Simulation summary

Compound  Symmetry  Case  Theory  Result
ordered Mg0.125Cd0.875O  #156  -  r2SCAN  ρ 6.23 g/cc; signed distance to the hull of all other phases (positive above) 89 meV atom⁻¹; atomisation energy per atom 3.38 eV per atom
InAl2N3  #36  no spin  r2SCAN  ρ 4.87 g/cc; atomisation energy per atom 5.05 eV per atom